Task: estimate the r2SCAN ΔSCF on r2SCAN+rVV10 geometries result for a Cl atom (bonded to Si of the surface; one of 2 alike) of reacted TaCl5 (split into Cl3Ta (on Ni and Si) and 2 × Cl (on Si)) on bare NiSi(010), in the setting Pnma, whose b is the shortest axis (coverage 0.89 per nm²) (remark: not checked against measurements; the thin slab distorts; the surface is metastable, as it has a lower form; other products may be lower).
Answer: Cl 2p3/2 core-electron binding energy (CEBE) shift, with the work function of the surface without adsorbate added, vs. the mean CEBE of the inequivalent Cl atoms attached to Ta in an isolated TaCl5 molecule -2.63 eV, initial-state part of the Cl 2p3/2 shift (relative to Cl bonded to Ta in gaseous TaCl5, the mean over its unlike such atoms, after adding the adsorbate-free surface's work function) -0.64 eV and final-state (screening) part of the Cl 2p3/2 shift (relative to Cl bonded to Ta in gaseous TaCl5, the mean over its unlike such atoms, after adding the adsorbate-free surface's work function) -1.99 eV

Q: What does PBEsol ΔSCF on r2SCAN+rVV10 geometries give for a Cl atom (bonded to Hf of the surface; accepting an H bond from O) of reacted SiMe3Cl (split into C3H9Si (on O) and Cl (on Hf)) on hydroxylated monoclinic HfO2(001), with 7.6 bridging OH per nm² (coverage 0.95 per nm²) (remark: not checked against measurements; other products may be lower)?
A: The Cl 2p3/2 BE shift (ref. Si-bonded Cl in TMCS gas) is -2.43 eV.

Task: estimate the r2SCAN ΔSCF on r2SCAN+rVV10 geometries result for a Cl atom (in CH3AlCl; bonded to Al) of reacted AlMe2Cl (split into CH3AlCl (on O) and CH3 (on Si)) on am-SiO2 with a surface F concentration of 4.1 at./nm² (coverage 0.69 per nm²) (remark: not checked against measurements; one small patch, and a learned potential made the glass; the surface is metastable, as it has a lower form; other products may be lower).
Answer: core-level Cl 2p3/2 binding-energy shift (relative to Cl bonded to Al in gaseous AlMe2Cl) -0.48 eV, initial-state part of the Cl 2p3/2 shift (relative to Cl bonded to Al in gaseous AlMe2Cl) 0.26 eV and final-state (screening) part of the Cl 2p3/2 shift (relative to Cl bonded to Al in gaseous AlMe2Cl) -0.74 eV

Task: estimate the PBEsol ΔSCF on r2SCAN+rVV10 geometries result for a Cl atom (bonded to 3 Rh of the surface) of reacted ClF3 (split into Cl (on Rh) and 3 × F (on Rh)) on bare Rh(111) (coverage 1.01 per nm²) (remark: not checked against measurements; other products may be lower).
Answer: Cl 2p3/2 BE shift from Cl with 3 bonded F neighbors in ClF3 vapor (WF of the adsorbate-free surface added) -8.57 eV

Task: estimate the r2SCAN ΔSCF on r2SCAN+rVV10 geometries result for a Cl atom (in CH3AlCl; bonded to Al) of reacted AlMe2Cl (split into CH3AlCl (on Ir and O) and CH3 (on O)) on Ir(111) with a quarter monolayer of O adsorbed at fcc hollows in a (2×2) pattern (coverage 0.98 per nm²) (remark: not checked against measurements; other products may be lower).
Answer: core-level Cl 2p3/2 binding-energy shift (relative to Cl bonded to Al in gaseous AlMe2Cl, after adding the adsorbate-free surface's work function) -1.23 eV, initial-state part of the Cl 2p3/2 shift (relative to Cl bonded to Al in gaseous AlMe2Cl, after adding the adsorbate-free surface's work function) 0.63 eV and final-state (screening) part of the Cl 2p3/2 shift (relative to Cl bonded to Al in gaseous AlMe2Cl, after adding the adsorbate-free surface's work function) -1.86 eV

Task: estimate the r2SCAN ΔSCF on r2SCAN+rVV10 geometries result for a Cl atom (bonded to Si; one of 2 alike) of intact adsorbed SiCl4 on β-Si3N4(0001) surface with 6.0 NH2 and 6.0 NH groups per nm² (coverage 0.67 per nm²) (remark: not checked against measurements).
Answer: Cl 2p3/2 XPS chemical shift referenced to the Cl atom bonded to Si in the free SiCl4 molecule -3.11 eV, Cl 2p3/2 binding-energy shift excluding final-state relaxation, relative to Cl bound to Si in gaseous SiCl4 -2.02 eV and Cl 2p3/2 BE shift due to final-state effects, referenced to Cl bound to Si in SiCl4 vapor -1.09 eV

Q: What does HSE06 ΔSCF on r2SCAN+rVV10 geometries give for a Cl atom (in ClMoO2; bonded to Mo; accepting an H bond from O) of the adsorbed product of the step O-H* + MoO2Cl2 → O-MoO2Cl* + HCl on hydroxylated MgO(111) substrate with 13.1 × 10¹⁴ bridging OH groups/cm² (coverage 1.09 per nm²) (remark: not checked against measurements; the product may have lower forms)?
A: The Cl 2p3/2 XPS chemical shift referenced to the Cl atom bonded to Mo in the free MoO2Cl2 molecule is -5.20 eV.

Task: estimate the r2SCAN ΔSCF on r2SCAN+rVV10 geometries result for a Cl atom (bonded to Al) of intact adsorbed AlCl3 on bare Si(100), with buckled dimers (p(2×2)) (coverage 0.85 per nm²) (remark: not checked against measurements).
Answer: Cl 2p3/2 XPS chemical shift referenced to the Cl atom bonded to Al in the free AlCl3 molecule -1.90 eV, Cl 2p3/2 binding-energy shift excluding final-state relaxation, relative to Cl bound to Al in gaseous AlCl3 -0.27 eV and Cl 2p3/2 BE shift due to final-state effects, referenced to Cl bound to Al in AlCl3 vapor -1.63 eV